First-principles data

formula, space group, system, functional, remark, result
ordered Cs0.25K0.75Cl, "Pm-3m, cubic", +1.6% isotropic strain within the (001) plane, PBE+D3, doubtful, "energy relative to the unstrained cell 3.091 meV/atom; mean in-plane stress, positive in tension 0.944 GPa"
ordered Hf0.5Zr0.5O2, "Cmmm, orthorhombic", +3% isotropic strain within the (001) plane, SCAN, -, "energy relative to the unstrained cell 23.92 meV/atom; mean in-plane stress, positive in tension 10.39 GPa"
ordered GaSe0.75S0.25, "P3m1, trigonal", [1-100] axis strained uniaxially by +2%, PET-OMat-S+D3(BJ) (machine-learned potential), -, "energy relative to the unstrained cell 2.460 meV/atom; uniaxial stress, positive in tension 1.663 GPa"
CoPtNi2Si4, Pm, +2% biaxial strain in the (010) plane, PET-OMat-S (machine-learned potential), -, "energy relative to the unstrained cell 4.000 meV/atom; mean in-plane stress, positive in tension 2.511 GPa"
Hf3ZrO8, I-42m, -2% uniaxial strain along [001], PET-MAD-S 1.6 (machine-learned potential), -, "energy relative to the unstrained cell 4.388 meV/atom; uniaxial stress, positive in tension -6.522 GPa"
PtNiTe2, R3m, -0.8% biaxial strain in the (0001) plane, PET-OMAD-S (machine-learned potential), -, "energy relative to the unstrained cell 1.168 meV/atom; mean in-plane stress, positive in tension -1.157 GPa"
SiGe3, P-4m2, -2% biaxial strain in the (001) plane, Tersoff (force field), -, "energy relative to the unstrained cell 8.724 meV/atom; mean in-plane stress, positive in tension -3.245 GPa"
ThRh2Si2, "I4/mmm, tetragonal", -1.2% isotropic strain within the (100) plane, PET-OMat-S (machine-learned potential), -, "energy relative to the unstrained cell 3.954 meV/atom; mean in-plane stress, positive in tension -3.143 GPa"
RhCu2Al6, "C2/m, monoclinic", [100] axis strained uniaxially by +2%, PBE, -, "energy relative to the unstrained cell 2.754 meV/atom; uniaxial stress, positive in tension 2.773 GPa"
Cu2H2OS, "Pm, monoclinic", +0.8% isotropic strain within the (001) plane, PBE, -, "energy relative to the unstrained cell 0.198 meV/atom; mean in-plane stress, positive in tension 0.417 GPa"
MnFe5, "P-3m1, trigonal", -1.5% isotropic strain within the (0001) plane, PBEsol, doubtful, energy relative to the unstrained cell 7.561 meV/atom
CrNi3Tl2Se4, P-4m2, -0.5% uniaxial strain along [001], SevenNet-0 (machine-learned potential), doubtful: it relaxed to a cell whose proportions differ from the given one's by over 8%, "energy relative to the unstrained cell 0.032 meV/atom; uniaxial stress, positive in tension -0.100 GPa"
Ti3Co3GeSi2, "P-62m, hexagonal", [1-100] axis strained uniaxially by +1%, MACE-MPA-0 (machine-learned potential), -, "energy relative to the unstrained cell 0.642 meV/atom; uniaxial stress, positive in tension 1.538 GPa"
Si2GeO6, "C222, orthorhombic", +0.8% isotropic strain within the (001) plane, rigid-ion Morse (force field), -, "energy relative to the unstrained cell 0.774 meV/atom; mean in-plane stress, positive in tension 1.037 GPa"
In4P3As, Amm2, -1% uniaxial strain along [001], MACE-MPA-0 (machine-learned potential), -, "energy relative to the unstrained cell 0.386 meV/atom; uniaxial stress, positive in tension -0.439 GPa"
YSc2In3N6, "C2/m, monoclinic", [010] axis strained uniaxially by -0.8%, PBEsol, -, "energy relative to the unstrained cell 0.722 meV/atom; uniaxial stress, positive in tension -2.189 GPa"
MnP-type FeP, Pnma, -0.5% biaxial strain in the (001) plane, PET-OMat-S (machine-learned potential), -, "energy relative to the unstrained cell 0.703 meV/atom; mean in-plane stress, positive in tension -2.000 GPa"
ordered Ga1.5Al0.5O3, "R3, rhombohedral", [0001] axis strained uniaxially by +1.5%, PET-OMat-S (machine-learned potential), -, "energy relative to the unstrained cell 2.051 meV/atom; uniaxial stress, positive in tension 4.343 GPa"
ordered Ta0.5Nb0.5As0.5P0.5, "Pmm2, orthorhombic", +0.75% isotropic strain within the (001) plane, MACE-MPA-0 (machine-learned potential), -, "energy relative to the unstrained cell 2.213 meV/atom; mean in-plane stress, positive in tension 2.823 GPa"
Ga3AsSb2, "I-4m2, tetragonal", "under uniaxial strain of +2.4% in the [001] direction, other dimensions fixed", MACE-MPA-0+D3(BJ) (machine-learned potential), -, "energy relative to the unstrained cell 3.741 meV/atom; uniaxial stress, positive in tension 1.860 GPa"
rock-salt nickel oxide, -, +1% isotropic strain within the (001) plane, MACE-MPA-0 (machine-learned potential), not the ground state, "energy relative to the unstrained cell 2.284 meV/atom; mean in-plane stress, positive in tension 3.763 GPa"
cubic yttrium oxide, -, -1.5% isotropic strain within the (001) plane, PBE, -, "energy relative to the unstrained cell 4.742 meV/atom; mean in-plane stress, positive in tension -3.288 GPa"
W2MoS5Se, -, "free-standing 2D crystal, uniaxial strain of +1% parallel to the shortest primitive vector", PBEsol, -, "energy relative to the unstrained cell 1.173 meV/atom; uniaxial stress, positive in tension 1.348 N/m"
spinel cadmium indate, -, "under uniaxial strain of +1.5% in the [110] direction, other dimensions fixed", PBE, -, "energy relative to the unstrained cell 1.719 meV/atom; uniaxial stress, positive in tension 2.838 GPa"
beta-silicon nitride, -, "under uniaxial strain of +2% in the [0001] direction, other dimensions fixed", LDA, -, "energy relative to the unstrained cell 6.844 meV/atom; uniaxial stress, positive in tension 10.40 GPa"
BaCa2Ti3O9, "Cmmm, orthorhombic", +1.5% isotropic strain within the (100) plane, PBEsol, -, "energy relative to the unstrained cell 5.443 meV/atom; mean in-plane stress, positive in tension 5.120 GPa"
YSc2InN4, "I-4m2, tetragonal", +2.25% isotropic strain within the (001) plane, PBEsol, -, "energy relative to the unstrained cell 12.99 meV/atom; mean in-plane stress, positive in tension 7.267 GPa"
L10 NiFe, -, [100] axis strained uniaxially by +1%, EAM (force field), -, "energy relative to the unstrained cell 0.695 meV/atom; uniaxial stress, positive in tension 2.087 GPa"
Ti2PtPdSi4, "Pm, monoclinic", -2.4% isotropic strain within the (100) plane, MACE-MPA-0 (machine-learned potential), doubtful: it relaxed to a cell whose proportions differ from the given one's by over 8%, "energy relative to the unstrained cell 0.549 meV/atom; mean in-plane stress, positive in tension 1.520 GPa"
SnCO4, "Cc, monoclinic", -2% isotropic strain within the (001) plane, PET-MAD-S 1.6+D3(BJ) (machine-learned potential), -, "energy relative to the unstrained cell 3.488 meV/atom; mean in-plane stress, positive in tension -2.385 GPa"
In3GaO6, R3, +3% shear strain between [11-20] and [0001], CHGNet 0.3.0 (machine-learned potential), -, energy relative to the unstrained cell 1.535 meV/atom; shear stress 1.328 GPa
NbTi3Si2Ge2, "Pmm2, orthorhombic", +1.6% isotropic strain within the (001) plane, PET-MAD-S 1.6 (machine-learned potential), -, "energy relative to the unstrained cell 4.452 meV/atom; mean in-plane stress, positive in tension 2.927 GPa"